| Formula | Symmetry | System | Functional | Remark | Result |
|---|---|---|---|---|---|
| BaRu₃Sn₆ | Cmcm | r2SCAN-relaxed structure, c < a < b | HSE06 | - | G/A (ballistic) across (001) 0.296 ×10¹⁵ S/m²; G/A (ballistic) across (100) 0.180 ×10¹⁵ S/m²; G/A (ballistic) across (010) 0.0550 ×10¹⁵ S/m²; G/A (ballistic) across (110) 0.174 ×10¹⁵ S/m²; G/A (ballistic) across (101) 0.280 ×10¹⁵ S/m²; G/A (ballistic) across (011) 0.292 ×10¹⁵ S/m² |
| non-crystalline In-Zn oxide of metal composition In:Zn = 5:1 | - | In atom (bonded to 6 O; 3.89 Å from the defect) at an O vacancy holding two H (charge 0; as two H on metals; the missing O was bonded to 4 In and 1 Zn; nearest metals Zn at 1.7 Å, In at 2.4 Å, In at 2.6 Å, In at 2.7 Å and In at 2.7 Å) | r2SCAN | such values missed their lab check, which had only other elements; a learned potential made the glass | ¹¹⁵In NQCC (C_Q) 205 MHz; quadrupolar asymmetry 0.52 |
| gas-phase reaction SeH(nPr) → SeH + nPr | - | - | CCSD(T)//PBE0-D3(BJ) | - | bond-breaking enthalpy at 298 K 264.2 kJ/mol |
| the gas-phase dissociative ionization e⁻ + Hdmap → CH2NMe2 + CH3CHOH⁺ + 2 e⁻ | - | parent molecule: 1-dimethylamino-2-propanol | r2SCAN-D4//ωB97X-D3(BJ) | - | Eth (thermochemical, 0 K) 9.80 eV |
| oxygen vacancy (V_O) close to the interface between amorphous Al₂O₃ and amorphous SiO₂ | - | 1.2 Å into the amorphous Al2O3 from interface 1, total charge +2, reaction: H in the O vacancy + H on a nearby anion → the vacancy + H2 | r2SCAN + transition-state theory with a kT/h prefactor | one path at one site in one model; an end point may not be fully relaxed; more than one step, with one saddle converged; not checked against measurements | log10(k_reverse [s⁻¹]) at 125 °C, incl. ZPE 6.4; log10(k_reverse [s⁻¹]) at 400 °C, incl. ZPE 9.3 |
| loss of one Cl atom from adsorbed RhCl(CO)₂ to the Rh(111) surface, leaving Rh(CO)₂* and Cl*, at an oxygen precoverage of 9.9 atoms per nm² | - | A = 1.01 nm² | RPBE//rev-vdW-DF2 | this method puts whole depositions too far uphill; the layer rearranges into a higher form than its reference, and a lower one may exist; the search may have missed a lower arrangement of the layer | reaction energy for separately adsorbed reactants and products 0.42 eV |
| TaSi2 | P6222 | Cu on Ta's site | r2SCAN | not checked against measurements | dissolution energy of Cu with elemental bulk Cu and Ta as reference states 3.38 eV |
| gas-phase dissociative electron attachment e⁻ + BBr3(SMe2) → BBr2(SMe2)⁻ (as loosely held pieces) + Br | - | - | PBE0-D3(BJ)//ωB97X-D3(BJ) | not checked against measurements; a ground state's spin is unsure | Eth (thermochemical, 0 K) 3.34 eV |
| beta-Si₃N₄ (0001) surface, 6.0 NH₂/nm² + 6.0 NH/nm² | - | reaction N-SiH3* + H → N-SiH2* + H2 (hydrogen abstraction by a radical; following N-H* + SiH3(NiPr2) → N-SiH3* + HNiPr2; the grafted Si is bonded to one NH of the surface), surface supercell of 1.50 nm² | HSE06-D3(BJ)//r2SCAN+rVV10 | not checked against measurements; no saddle was found | overall energy barrier including desorption (largest rise from any state to a later one) 0.07 eV |
| α-cristobalite SiO2(101) with 4.9 single silanols per nm² | - | C atom (in C3H7Cl3MoO; bonded to 3 H and C; one of 2 alike) of the adsorbed product of the step O-MoCl4* + iPrOH → O-MoCl3(OiPr)* + HCl (earlier: MoCl5 binds at O-H and loses Cl as HCl), coverage 0.61 per nm² | r2SCAN+rVV10 | the product may have lower forms | d(C–H) 1.09 Å; r(C-C) 1.52 Å; height above the topmost non-hydrogen atom of the adsorbate-free surface 2.7 Å |
| N_O in orthorhombic Hf₀.₅Zr₀.₅O₂ between TiN(111) electrodes with 5.6 extra O per nm² | - | host: orthorhombic Hf₀.₅Zr₀.₅O₂, site coordination: 2 Hf + 1 Zr, distance from electrode surface plane: 6.3 Å at interface 1, density: 6.3×10¹³ cm⁻² | r2SCAN | one site in one model; the defect moves or rebonds away from this site; the oxide holds a little charge at the Fermi level | defect charge state with EF aligned to the electrode Fermi level -1 e |
| amorphous Ta2O5 with 4.7 OH per nm² | - | bis(ethylcyclopentadienyl)ruthenium adsorbed on a full inhibitor layer of bis(dimethylamino)dimethylsilane (bound by SiMe2(NMe2)2 + H* → SiC4H12N* + C2H7N; 3.1 per nm²), less one molecule per cell,, 1.27 nm² cell | transition-state theory on optB88-vdW//r2SCAN+rVV10 | not checked against measurements; one patch of a glass that a learned potential made; the slab has a lower form; with estimated vibrations | Arrhenius E_des for intact molecular desorption at 250 °C 0.86 eV; log10 of the first-order rate constant for molecular desorption in s⁻¹ at 150 °C 7.9; log10 of the first-order rate constant for molecular desorption in s⁻¹ at 250 °C 9.9; log10 of the first-order rate constant for molecular desorption in s⁻¹ at 350 °C 11.2 |
| a-InGaZnO₄ (cooling rate 3 K/ps) | - | O atom (bonded to 1 In, 1 Ga and 2 Zn; 2.91 Å from the defect) at an O vacancy (charge 0; the missing O was bonded to 3 In and 1 Zn; nearest metals In at 1.4 Å, In at 2.0 Å, In at 2.7 Å, Zn at 2.7 Å and Ga at 3.1 Å) | r2SCAN | such values missed their lab check; a learned potential made the glass; it may ionize in a larger cell; the sign means little, as η is near 1 | ¹⁷O quadrupolar coupling constant C_Q -2.34 MHz; quadrupolar asymmetry 0.99 |
| non-crystalline Ga-Zn oxide of metal composition Ga:Zn = 5:1 | - | O atom (bonded to 2 Ga and 1 Zn; 2.33 Å from the defect) at interstitial H (charge -1; as a hydroxyl; nearest metals Ga at 2.3 Å, Zn at 2.4 Å, Ga at 2.5 Å, Ga at 2.6 Å and Ga at 2.7 Å) | LAK on r2SCAN geometries | such values missed their lab check; a learned potential made the glass; metals trap two of the electrons, and in HSE06 such forms are almost never as stable as charge +1; includes a lasting rearrangement of the glass | ¹⁷O quadrupolar coupling constant C_Q 5.65 MHz |
| H₂O(a) → OH(a) + H(a) on Si-terminated t-MoSi₂(112) predosed to a coverage of 7.3 O atoms/nm² | - | A = 1.24 nm² | rev-vdW-DF2 | this method missed its lab check on clean surfaces' barriers; the surface itself rearranges; the layer rearranges into a lower form than its reference; the layer has a lower arrangement that the search missed; the barrier may be too high, as the path starts above the reactants' lowest state; counts from the reactant's rearranged layer; the top may be too high, as its layer is in a higher form than the reactant's; may include a further rebuilding of the surface | energy barrier for the surface reaction from the adsorbed initial state 0.92 eV; Ea,rev (from separately adsorbed products) 2.23 eV |
| fluorinated monoclinic HfO2(-111), with 18.3 F per nm² | - | ligand transfer F* + BBr3 → Br* + BFBr2, which hands Br to a top Hf atom (originally bonded to 5 F and 3 O), 1.31 nm² cell | RPBE//r2SCAN+rVV10 | not checked against measurements; a surface atom is also pulled from its site; the product has a lower form; the starting site has a lower form; the surface is metastable, as it has a lower form | reaction energy at infinite separation of both reactants and products -0.99 eV; E_des(product) -0.74 eV |
| single Hf atom on freestanding 1H-phase WS₂ monolayer with both S atoms removed from each of two neighbouring columns | - | - | rev-vdW-DF2 on r2SCAN+rVV10 geometries | the same calculation in r2SCAN+rVV10 missed its lab check | binding energy at the global-minimum site with respect to the free atom, positive if bound 6.34 eV; ETS − E_free atom for penetration through the sheet -2.83 eV; ΔE at the most stable site, relative to an adatom on the defect-free sheet -4.32 eV; energy relative to an adatom on the pristine sheet at the transition state for passing through -0.81 eV |
| zinc-blende boron monoarsenide | - | B-site C (C_B), neutral charge state, 1 unpaired electron, defect concentration 1 × 10²⁰ cm⁻³ | r2SCAN + T-matrix and Boltzmann transport | this method missed its lab check; leaves out scattering by the defect's spin or reorientation; rough, as its electronic state depends on the k-points; sensitive to a small gap between the defect's levels | lattice thermal conductivity (T = 300 K, boundary mean free path Λb = 20 nm) 20.8 W/m-K; lattice thermal conductivity (T = 300 K, boundary mean free path Λb = 100 nm) 63.5 W/m-K; lattice thermal conductivity (T = 300 K, boundary mean free path Λb = 1000 nm) 142 W/m-K |
| aqueous conversion of [Ni(C5H10NO2S)(H2O)3]⁺ (octahedral, triplet, ligand bound by 1 amine N, 1 carboxyl O and 1 thioether S) to [Ni(C5H10NO2S)(H2O)2]⁺ (square pyramidal, triplet, ligand bound by 1 amine N, 1 carboxyl O and 1 thioether S) | - | balanced by liquid water; ligand, in any protonation state: L-methioninate | PBE0-D3(BJ)/SMD//B3LYP-D4 with no outer waters | not checked against measurements | standard-state Gibbs free energy change (25 °C) 16.4 kJ/mol |
| single Co adatom on free-standing pristine monolayer 1H-WSe₂ under 6% biaxial tensile strain | - | adsorption minimum, periodically repeated 81-atom sheet | r2SCAN+rVV10 | the spin state depends on the k-mesh | energy of the highest occupied state referenced to the atom-side vacuum level -4.45 eV; lowest unoccupied eigenvalue aligned to the electrostatic vacuum potential on the atom's side -4.34 eV |
| 4H-SiC | P63mc | O on C's site, 4H polytype, hexagonal (h) C site, charge +2, no free-carrier scattering, 1e20 defects/cm³, averaged over directions | r2SCAN + T-matrix and Boltzmann transport | this method missed its lab check on dopants that give free carriers | lattice thermal conductivity at 300 K with defect scattering from the mass difference only 425 W/m-K |
| carbon segregated at the Mo(110)∥Ti(0001) coincidence interface | - | Γ = 1/1.05 atoms/nm², 15:14 interface supercell, twisted by 0.4°, Ti lattice strained 1.4% and -0.6% | PBEsol | not checked against measurements; an idealized interface, with no sites tried inside the Ti; the partner has distorted | segregation energy at the most stable site, relative to an interstitial site in bulk Mo (negative = favorable segregation) -2.63 eV |
| GaN | P63mc | In on Ga's site at the threading edge (a-type) dislocation, Burgers vector 1/3⟨11-20⟩, line along [0001], glide plane (1-100), core structure: 5/7 ring, one defect per 10.4 Å of line | r2SCAN | this method missed its lab check in Si; the core itself may hold these carriers | defect–dislocation interaction energy, attraction counted as positive, Fermi energy 1.14 eV above the valence band edge 0.97 eV; defect–dislocation interaction energy, attraction counted as positive, Fermi energy 1.99 eV above the valence band edge 1.10 eV |
| rock salt AlN with Zn on 6.25% of the cation sites and W on 2.08% of the cation sites | - | stress-free, one quasi-random Al44Zn3WN48 cell | r2SCAN+rVV10 | - | average Bader charge per Al atom 2.54 e; average Bader charge per Zn atom 1.22 e; average Bader charge per W atom 2.68 e; average Bader charge per N atom -2.46 e |